Crystal  Space group  Theory  Remark  Total magnetic moment per atom [μ_B/atom]
Ti<sub>2</sub>NbTe<sub>6</sub>  P-31m, #162  rev-vdW-DF2  -  0.00
Re<sub>14</sub>RuOs  P3m1, #156  r²SCAN  -  0.00
SbOCl  R-3  optB88-vdW  -  0.00
Ni<sub>2</sub>V<sub>8</sub>O<sub>15</sub>  C2/c, #15  r²SCAN  -  0.40
ZnAuSCl  Pmc2<sub>1</sub>, #26  HSEsol  -  0.00
Mg<sub>2</sub>GeS<sub>4</sub>  Fd-3m, #227  r²SCAN+rVV10  -  0.00
LaSm<sub>2</sub>Th<sub>4</sub>N<sub>7</sub>  P1, #1  r²SCAN  4f moments left out  0.00
Ag<sub>2</sub>BeSiSe<sub>4</sub>  I-42m, #121  revTPSS  -  0.00
VB<sub>2</sub>O<sub>4</sub>  C2/c, #15  r²SCAN  -  0.00
Ni-diopside (CaNiSi<sub>2</sub>O<sub>6</sub>)  -  r²SCAN+U  -  0.00
Cs<sub>6</sub>TlGaSb<sub>4</sub>  Cm, #8  r²SCAN  -  0.00
Y<sub>2</sub>Ge<sub>3</sub>  Immm, #71  r²SCAN  -  0.00
CdP2  Pna21  HSEsol  -  0.00
W<sub>2</sub>Be<sub>5</sub>B<sub>4</sub>  Fmmm, #69  GGA-PBEsol  -  0.00
Cu<sub>2</sub>MgTi<sub>2</sub>Ta<sub>2</sub>O<sub>12</sub>  Pnnn, #48  r²SCAN+U  -  0.00
ordered K<sub>0.5</sub>Na<sub>0.5</sub>Cu<sub>3</sub>S<sub>2</sub>  R-3m, #166  r²SCAN+rVV10  -  0.00
hexagonal NiSe  P63/mmc  r²SCAN  -  0.00
yttrium tungstate  P-1, #2  r²SCAN0  -  0.00
Sr<sub>3</sub>LaO<sub>4</sub>  Pm-3m, #221  r²SCAN  -  0.00
Sc<sub>2</sub>WO<sub>6</sub>  P4<sub>2</sub>/mnm, #136  r²SCAN+U  -  0.00
Cu<sub>2</sub>AgSi<sub>3</sub>P<sub>3</sub>S<sub>3</sub>  P31m, #157  r²SCAN  -  0.00
YBC  Cmcm, #63  r²SCAN  -  0.00
CuPd3O4  Pnnm  r²SCAN+U  -  0.00
HgTe<sub>6</sub>  C2/c, #15  r²SCAN+rVV10  -  0.00